Computed values

| formula | symmetry | system | functional | remark | result |
|---|---|---|---|---|---|
| Nb5TaHf2S12 | P1 | - | DFT (PBEsol) | - | bulk modulus 67 GPa |
| Ca2SrS3 | P-3m1 | - | hybrid DFT (HSE06) | - | electron effective mass 0.40 electron masses |
| CdZnGe2Bi4 | I-4 | (001) biaxial strain, ε = -3% | DFT (r2SCAN) | without LO-TO splitting | highest zone-center phonon 192 cm⁻¹ |
| Cu3CrAs2 | P-4m2 | - | PET-OMat-S (machine-learned potential) | without LO-TO splitting | highest zone-center phonon 264 cm⁻¹ |
| GaInMg2Ba | Fmm2 | - | DFT-LDA | - | density of states within about 0.4 eV of the Fermi level 0.551 states/eV per atom |
| InCu2Rh | I-4m2 | - | DFT (PBEsol) | - | resistivity times mean free path, ρλ (mean over directions) 10.29 10⁻¹⁶ Ω m²; resistivity times mean free path, ρλ (in the basal plane) 13.99 10⁻¹⁶ Ω m²; resistivity times mean free path, ρλ (along c) 6.733 10⁻¹⁶ Ω m²; Poisson's ratio (Hill average) 0.367; longitudinal speed of sound in a polycrystal 4.729 km/s; transverse speed of sound in a polycrystal 2.169 km/s |
| AlBiSb2S6 | R3m | - | r2SCAN+D3(BJ) | without LO-TO splitting | highest zone-center phonon 364 cm⁻¹ |
| TaTiGe2 | Pmmm | - | PET-OMat-S (machine-learned potential) | - | lowest optical phonon at the zone centre (negative if imaginary) -37.72 cm⁻¹ |